Calculations on a surface Si atom (bonded to 3 Si, and to C of the adsorbate; 0.4 Å below the adsorbate-free surface's top heavy atom) beside intact adsorbed HCHO on unpassivated silicon (100) in the p(2×2) tilted-dimer structure (coverage 0.85 per nm²) with r²SCAN ΔSCF on r²SCAN+rVV10 geometries yield a core-level Si 2p3/2 binding energy (from the vacuum level of the adsorbate-free surface, calibrated to one measured line) of 104.04 eV, a core-level Si 2p3/2 binding-energy shift (relative to the substrate's own line) of -0.20 eV, an initial-state part of the Si 2p3/2 shift (relative to the substrate's own line) of -0.36 eV and a final-state (screening) part of the Si 2p3/2 shift (relative to the substrate's own line) of 0.16 eV.